Computed values

MoF6 on the fluorinated (111) surface of bixbyite In2O3 carrying 3.4 bridging F atoms per nm², associative (non-dissociative) adsorption at 0.56 nm⁻² | r²SCAN+rVV10 (remark: at best metastable, as a reacted form is lower in r2SCAN+rVV10; a bond of the surface opens) | shortest bond from adsorbate F to surface In: 2.12 Å | shortest bond from adsorbate Mo to surface O: 1.85 Å | largest change in Mo-F bond length on adsorption: 0.224 Å